Simulation summary

[r²SCAN+U shifted to the HSE06 gap] orthorhombic Fe4OF7 (space group Cmc21, #36): calculated absorption onset energy minus bandgap = 0.38 eV, direct absorption onset at α = 10 μm⁻¹ = 3.34 eV, direct contribution to the absorption coefficient at 589 nm = 0.00 per μm, η_max of an ideal 0.5 μm thick solar cell (direct transitions only) = 5.6 %
[r²SCAN+rVV10 shifted to the HSE06 gap] tetragonal CsGeIBr2 (space group P4/mmm, #123): calculated absorption onset energy minus bandgap = 0.13 eV, direct absorption onset at α = 10 μm⁻¹ = 1.73 eV, direct contribution to the absorption coefficient at 589 nm = 21 per μm, η_max of an ideal 0.5 μm thick solar cell (direct transitions only) = 20.7 %
[r²SCAN shifted to the HSE06 gap] tetragonal NaCa2AsO (space group P4/mmm, #123): calculated absorption onset energy minus bandgap = 0.05 eV, direct absorption onset at α = 10 μm⁻¹ = 2.91 eV, direct contribution to the absorption coefficient at 589 nm = 4.6 per μm, η_max of an ideal 0.5 μm thick solar cell (direct transitions only) = 27.3 %
[r²SCAN+rVV10 shifted to the HSE06 gap] monoclinic MgGa2Te2Se2 (space group C2, #5): calculated absorption onset energy minus bandgap = 0.23 eV, direct absorption onset at α = 10 μm⁻¹ = 2.96 eV, direct contribution to the absorption coefficient at 589 nm = 0.00 per μm, η_max of an ideal 0.5 μm thick solar cell (direct transitions only) = 11.1 %